Simulation summary

α-gallium oxide, P-on-O substitution (P_O) / DD-RSH-CAM / off-center distance of the P dopant, charge state +5 1.90 Å